{"formula": "reaction Al(CH3)2(Cp)* → Al(CH3)(Cp)* + CH3* on Al/Ni-terminated NiAl(110)", "xc": "rev-vdW-DF2", "length of the breaking Al-C bond in the transition state [angstrom]": 2.62, "transition-state imaginary-mode wavenumber with immobile slab atoms, sign dropped [cm-1]": 100, "net Bader charge on the adsorbate in the activated complex [e]": -0.15, "change in forward activation energy on including zero-point energy [eV]": 0.02}
{"formula": "baddeleyite-type hafnium oxide", "case": "Se_O, defect charge 0, O site with CN = 3, host d(O–Hf) = 2.04–2.14 Å", "xc": "r2SCAN", "O Bader charge (one atom, 3.9 Å from the defect center) [e]": -1.34, "O Bader charge (one atom, 4.1 Å from the defect center) [e]": -1.34, "O Bader charge (one atom, 4.3 Å from the defect center) [e]": -1.33, "O Bader charge (one atom, 4.4 Å from the defect center) [e]": -1.34}
{"formula": "a (001) superlattice of rutile TiO2 and GeO2", "case": "1 and 1 cation planes in turn, stress-free, space group Cmmm, the ideal rutile cell's axes a ≤ b, single domain at 0 K and fixed strain", "xc": "LDA", "remark": "the same calculation in r2SCAN+rVV10 missed its lab check; undoped rutile TiO2 comes out much too soft", "εr (E ⊥ layers, between ±1 MV/cm)": 102, "ΔP⊥ at an out-of-plane field of 1 MV/cm [μC cm⁻²]": 8.93, "energy-storage density W at E = 1 MV/cm (E ⊥ layers) [J/cm³]": 4.18}
{"formula": "the gas-phase reaction SnH3(NHtBu) → SnH3 + NHtBu", "xc": "r²SCAN-D4//PBE0-D3(BJ)", "remark": "not checked against measurements", "bond dissociation enthalpy at 298 K [kJ/mol]": 257.4}
{"formula": "tetragonal P42/nmc Hf₀.₅Zr₀.₅O₂ with Sm substituting 18.8% of the cation sites and charge-compensating vacancies on 4.69% of the O sites", "case": "unstressed, disorder represented by a single Hf₁₃Zr₁₃Sm₆O₆₁ quasirandom cell", "xc": "r²SCAN+rVV10", "remark": "this method missed its lab check; the tetragonal cell is distorted, and is tetragonal only on average; nearer to cubic than to tetragonal", "average clamped static dielectric constant": 29.0, "smallest principal value of εr^S (static)": 25.7, "intermediate principal component of the static permittivity tensor (clamped)": 28.0, "largest principal static dielectric constant at fixed strain": 33.2}
{"formula": "low-density a-InGaZnO₄ (ρ = 5.24 g/cm³)", "case": "O atom (of a hydroxyl; neighbours Ga at 1.88 Å (which has 4 O), In at 2.17 Å (5 O); H at 0.977 Å; 0.98 Å from the defect) at interstitial H (charge +1; as a hydroxyl; nearest metals Ga at 2.3 Å, Zn at 2.5 Å, In at 2.6 Å, Ga at 2.8 Å and Zn at 3.4 Å)", "xc": "LAK on r²SCAN geometries", "remark": "such values missed their lab check; a learned potential made the glass; includes a lasting rearrangement of the glass", "NQCC C_Q for ¹⁷O [MHz]": 6.53, "EFG asymmetry parameter η": 0.87}
{"formula": "methylated amorphous SiO₂ with 2.8 Si-CH₃/nm² and 1.4 OH/nm² (model of SiOCH)", "case": "reaction O-H* + RuCp2 → O-Ru(C5H5)* + CpH (RuCp2 = bis(cyclopentadienyl)ruthenium) at a full inhibitor layer of acetic acid (bound by AcOH + OH* → C2H3O2* + H2O; 0.7 per nm²), in-plane cell area 1.45 nm², pressure of the gas 10 Pa", "xc": "transition-state theory on HSE06-D3(BJ)//r²SCAN+rVV10", "remark": "not checked against measurements; one patch of a glass that a learned potential made; the slab may have a lower form; with estimated vibrations", "Arrhenius activation energy of the surface reaction starting from the adsorbed state at 250 °C [eV]": 2.60, "lg(k/s⁻¹) for the reaction starting from the adsorbed state, 250 °C": -13.1, "log10 of the rate constant of the reverse reaction in s⁻¹ at 250 °C": 7.4, "Arrhenius activation energy for desorption of the gaseous product at 250 °C [eV]": 1.17, "log10 of the desorption rate constant of the gaseous product in s⁻¹ at 250 °C": 7.3, "log10 of the reaction probability at 250 °C": -24.5}
{"formula": "Al(N(CH3)2)I2 adsorbed on Al-terminated Al3Ti(110)", "xc": "rev-vdW-DF2", "remark": "this method missed its lab check", "adsorption energy ΔE_ads (exothermic negative) [eV]": -2.71, "ΔE_form, energy zero set by solid Al and CH₄, NH₃, HI and H₂ gases [eV]": -3.03}